DFT results

Crystal & Symmetry & Method & Remark & Alloy formation enthalpy from the P6422 parent compounds SiO2 and SnO2 [meV/atom] \\
\hline
SnSi2O6 & C222, orthorhombic & MACE-MPA-0 (machine-learned potential) & doubtful: the cell and its end members may not have kept one structure & 6.709 \\